First-principles data

Compound  Space group  Method  Result
RbNaLi2Te2  P4mm  GGA-PBEsol  shear modulus (Hill average) 8.86 GPa; Young's modulus (Hill average) 22.48 GPa; elastic constant C11 42.08 GPa; elastic constant C12 4.33 GPa; elastic constant C13 11.44 GPa
SrPb2F6  No. 71  SevenNet-0 (machine-learned potential)  shear modulus (Hill average) 25.94 GPa; Young's modulus (Hill average) 68.21 GPa; Poisson's ratio (Hill average) 0.315; longitudinal speed of sound in a polycrystal 3.846 km/s; transverse speed of sound in a polycrystal 1.999 km/s; elastic Debye temperature 256.5 K
Au2AgIn2Sn  No. 115  PET-OMAD-S (machine-learned potential)  shear modulus (Hill average) 7.27 GPa; Young's modulus (Hill average) 21.12 GPa; elastic constant C11 91.59 GPa; elastic constant C12 62.62 GPa; elastic constant C13 67.45 GPa; elastic constant C33 87.97 GPa
NiPdZn2As2  No. 115  PET-OMat-S (machine-learned potential)  shear modulus (Hill average) 24.61 GPa; Young's modulus (Hill average) 68.40 GPa; elastic constant C11 140.6 GPa; elastic constant C12 70.89 GPa; elastic constant C13 94.03 GPa; elastic constant C33 131.6 GPa
In3P2Sb  I-4m2  PET-OMAD-S (machine-learned potential)  shear modulus (Hill average) 23.31 GPa; Young's modulus (Hill average) 61.17 GPa; elastic constant C11 89.69 GPa; elastic constant C12 27.46 GPa; elastic constant C13 44.78 GPa; elastic constant C33 75.29 GPa
ordered AlP0.25As0.75  No. 38  GFN1-xTB (tight binding)  shear modulus (Hill average) 30.39 GPa; Young's modulus (Hill average) 79.42 GPa; Poisson's ratio (Hill average) 0.307; Vickers hardness (empirical estimate) 4.589 GPa; longitudinal speed of sound in a polycrystal 5.577 km/s; transverse speed of sound in a polycrystal 2.945 km/s
InAl3TeSe3  No. 8  HSE06+D3(BJ)  shear modulus (Hill average) 19.55 GPa; Young's modulus (Hill average) 48.89 GPa; highest zone-centre vibration of the computed cell 444.3 cm⁻¹; Poisson's ratio (Hill average) 0.251
CaZn2O3  Immm  MACE-MPA-0 (machine-learned potential)  shear modulus (Hill average) 54.86 GPa; Young's modulus (Hill average) 143.3 GPa; Poisson's ratio (Hill average) 0.306; longitudinal speed of sound in a polycrystal 6.239 km/s; transverse speed of sound in a polycrystal 3.298 km/s; elastic Debye temperature 479.3 K
RbSnTe2F  P21/m  PET-MAD-S 1.6 (machine-learned potential)  shear modulus (Hill average) 11.35 GPa; Young's modulus (Hill average) 28.32 GPa; Poisson's ratio (Hill average) 0.247; longitudinal speed of sound in a polycrystal 2.568 km/s; transverse speed of sound in a polycrystal 1.488 km/s; elastic Debye temperature 156.5 K
ZnIr2Se4  Fd-3m  PET-OMAD-S (machine-learned potential)  shear modulus (Hill average) 37.43 GPa; Young's modulus (Hill average) 99.15 GPa; elastic constant C11 142.0 GPa; elastic constant C12 70.37 GPa; elastic constant C44 38.54 GPa; Poisson's ratio (Hill average) 0.325
Al3PAs2  Cmc21  PET-OMat-S (machine-learned potential)  shear modulus (Hill average) 42.16 GPa; Young's modulus (Hill average) 105.7 GPa; Poisson's ratio (Hill average) 0.253; Vickers hardness (empirical estimate) 6.366 GPa; longitudinal speed of sound in a polycrystal 6.307 km/s; transverse speed of sound in a polycrystal 3.625 km/s
YPb2NbO6  C2/m  SevenNet-0 (machine-learned potential)  shear modulus (Hill average) 45.53 GPa; Young's modulus (Hill average) 122.1 GPa; Poisson's ratio (Hill average) 0.341; longitudinal speed of sound in a polycrystal 4.948 km/s; transverse speed of sound in a polycrystal 2.430 km/s; elastic Debye temperature 330.1 K